DFT results

According to GGA-PBEsol, the triclinic Ag2Au8Cr (001) surface [No. 2] (film thickness 15.1 Å) (remark: not the ground state) has an average distance from each atom to its closest neighbor of 2.787 Å, a film thickness measured between the outermost atomic centers of 14.03 Å and a minimum interatomic distance of 2.727 Å.